Computed values

Crystal; Symmetry; Case; Theory; Remark; Defect formation enthalpy ΔHf [eV]
Co2Ir; #164; neutral interstitial hydrogen, supercell of 27 atoms, under iridium-rich conditions; PBEsol; not the ground state; -0.29
W2C; Pbcn; neutral C interstitial, 24-atom cell, W-rich; PET-MAD-S 1.6 (machine-learned potential); -; 1.47
TiHfN2; #10; neutral interstitial hydrogen, 24-atom supercell, elemental reference states; rev-vdW-DF2; doubtful: it includes the strain energy of another functional's geometry; 1.99
germanium selenide; #62; neutral selenium vacancy, biaxially strained by +2% in the (100) plane, supercell of 32 atoms, selenium-rich; LDA; doubtful: it includes the strain energy of another functional's geometry; 2.62
WSSe; -; neutral selenium vacancy (site 3 of 3) in a sheet, 27-atom supercell, elemental reference states; PET-OMat-S (machine-learned potential); -; 2.67
GaInPAs; #21; neutral indium vacancy, biaxial ε∥ = -2.4%, (110) plane in the ordered lattice's basis, cell size 32 atoms, μi at pure-element values; r2SCAN; doubtful: it includes the strain energy of another functional's geometry; 4.09
SiGe; R-3m; neutral Si interstitial, 64-atom cell, Ge-rich; MACE-MPA-0 (machine-learned potential); -; 2.88
Al10MoW; #149; neutral aluminum vacancy (site 2 of 5), 36-atom supercell, elemental reference states; PBE; -; 1.84
GaBP2; P3m1; neutral B vacancy, 36-atom cell, from the pure elements; PBEsol; -; 0.79
GeSiO4; Cmmm; neutral O vacancy (next to 1 Ge and 2 Si), under -1.5% of biaxial strain in the (001) plane ({001} on the underlying tetragonal axes), 24-atom cell, from the pure elements; RPBE; doubtful: it includes the strain energy of another functional's geometry; 3.80
HgCdTe2; #156; neutral tellurium vacancy (next to 3 Cd and 1 Hg), 36-atom supercell, elemental reference states; PBE; -; 1.55
Pt2GeSi; #26; neutral silicon-on-germanium antisite defect, 32-atom supercell, elemental reference states; MACE-MPA-0 (machine-learned potential); -; -0.53
WMo3N4; P-6m2; neutral N vacancy (next to 6 Mo), 32-atom cell, from the pure elements; PBE; doubtful: it includes the strain energy of another functional's geometry; 1.20
NbTaN2; #187; neutral tantalum vacancy, 36-atom supercell, elemental reference states; MACE-MPA-0 (machine-learned potential); -; 2.30
B2 OsTi; -; neutral osmium vacancy, supercell of 32 atoms, under osmium-rich conditions; PBE; -; 2.51
GeSi4C4Sn; P3m1; neutral C vacancy (site 1 of 4), 30-atom cell, from the pure elements; PET-OMat-S (machine-learned potential); -; -1.12